formula	symmetry	theory	remark	result
tetragonal BaMg<sub>4</sub>Ga<sub>2</sub>Si	P4/mmm, no. 123	r2SCAN	-	E<sub>form</sub> -0.31 eV per atom
monoclinic CdZn<sub>3</sub>SSe<sub>3</sub>	Cm, no. 8	PBEsol	without LO-TO splitting	highest Γ-point phonon frequency 297 1/cm
hexagonal Hf<sub>2</sub>CSi	P6<sub>3</sub>/mmc, no. 194	r2SCAN	-	softest optical mode frequency at q = 0 (negative if unstable) 64.47 1/cm
tetragonal ZnIn<sub>2</sub>Te<sub>4</sub> (zinc indium telluride)	P-42m, no. 111	PBEsol	-	softest optical mode frequency at q = 0 (negative if unstable) 41.72 1/cm